DFT results

Compound & Space group & Case & Method & Theoretical E$_{g}$ [eV] \\
\hline
Mg$_{2}$CdZn$_{2}$Se$_{5}$ & R3m & +1% isotropic strain within the (0001) plane & DD-r²SCANH & 2.75 \\
KAuCl2 & C2/m & - & DD-PBE0 & 7.32 \\
Mg2CdZnO4 & P-4m2 & +3% biaxial strain in the (001) plane, other dimensions held & rMS-RPBEl & 1.47 \\
ScNbS$_{4}$ & C2/m & - & r²SCAN & 0.77 \\